First-principles data

Cd₃SSeTe (Imm2), (100) slab, 4.4 Å thick
functional: PBE
ionization energy: 5.38 eV